Calculated properties

- orthorhombic LiBe₂BS₄ (Pmn2₁): r2SCAN, an upper bound polarisation switching energy barrier E_b 193.0 meV atom⁻¹